Q: What does r2SCAN give for Ca6 Hg2 Mg1 (Immm)?
A: The ΔE<sub>f</sub> is -0.30 eV/atom.

Q: What does PBE give for Ag1 Cs2 F6 K1 (Fm-3m)?
A: The ΔE<sub>f</sub> is -2.15 eV/atom.

Task: estimate the r2SCAN result for B1 Ir3 Pa1 (Pm-3m).
Answer: ΔE<sub>f</sub> -0.55 eV/atom

Q: What does r2SCAN+rVV10 give for Cl6 Fe1 Zr1 (P-31c)?
A: The ΔE<sub>f</sub> is -1.79 eV/atom.

Task: estimate the r2SCAN result for C4 Hg1 Mn1 N4 Se4 (I-4).
Answer: ΔE<sub>f</sub> 0.14 eV/atom

Q: What does HSE06 give for In1 Li1 O8 W2 (C2/c)?
A: The ΔE<sub>f</sub> is -2.09 eV/atom.

Q: What does PBE give for Al1 B6 V2 (R-3m)?
A: The ΔE<sub>f</sub> is -0.49 eV/atom.

Task: estimate the r2SCAN+rVV10 result for F4 Na2 Ni1 (Cm).
Answer: ΔE<sub>f</sub> -2.65 eV/atom

Q: What does r2SCAN give for As1 Na1 Tc1 (P4/nmm)?
A: The ΔE<sub>f</sub> is -0.36 eV/atom.

Task: estimate the r2SCAN result for Cu2 F7 Rb1 (P2/c).
Answer: ΔE<sub>f</sub> -1.98 eV/atom

Task: estimate the r2SCAN+U+rVV10 result for Li5 Mo3 O10 V2 (C2/m).
Answer: ΔE<sub>f</sub> -2.23 eV/atom

Task: estimate the r2SCAN result for suredaite (PbSnS<sub>3</sub>).
Answer: ΔE<sub>f</sub> -0.57 eV/atom

Task: estimate the r2SCAN+rVV10 result for Br3 Mg1 Rb1 (P6<sub>3</sub>/mmc).
Answer: ΔE<sub>f</sub> -1.85 eV/atom

Q: What does PBE give for Cl7 Ra1 Ta1 (P312)?
A: The ΔE<sub>f</sub> is -1.74 eV/atom.

Task: estimate the PBE result for Ti3V2Si3 (P63/mcm).
Answer: ΔE<sub>f</sub> -0.76 eV/atom

Q: What does PBE give for B2 Ir5 Mg3 (P4/mbm)?
A: The ΔE<sub>f</sub> is -0.43 eV/atom.

Task: estimate the HSE06 result for Be1 Cr2 S4 (Pnma).
Answer: ΔE<sub>f</sub> -1.09 eV/atom

Task: estimate the r2SCAN result for Cs1 Fe2 O4 (I-4).
Answer: ΔE<sub>f</sub> -1.59 eV/atom

Task: estimate the r2SCAN+rVV10 result for BaCaCdSb2 (Cmc21).
Answer: ΔE<sub>f</sub> -1.07 eV/atom

Q: What does r2SCAN+rVV10 give for Cl6 Cu1 Pd2 (C2/m)?
A: The ΔE<sub>f</sub> is -0.71 eV/atom.

Q: What does PBE give for wurtzite BaO?
A: The ΔE<sub>f</sub> is -2.51 eV/atom.
Experiment gives BaO (rock-salt, Fm-3m) a formation enthalpy of -556.6 kJ/mol (298 K).

Task: estimate the r2SCAN result for Mo2CoBe3 (P63/mmc).
Answer: ΔE<sub>f</sub> -0.26 eV/atom

Q: What does r2SCAN give for Co1 Gd1 Si2 (Cmcm)?
A: The ΔE<sub>f</sub> is -0.72 eV/atom.

Task: estimate the r2SCAN result for Ca1 Mg1 Sn1 (F-43m).
Answer: ΔE<sub>f</sub> -0.36 eV/atom